Compound & Symmetry & Theory & Theoretical density [g cm⁻³] & Signed distance to the hull of all other phases (positive above) [meV atom⁻¹] & Crystal binding energy relative to isolated atoms [eV/atom] \\
\hline
AgZnGaTe3 & I-42d & r²SCAN+rVV10 & 5.87 & 9 & 2.92 \\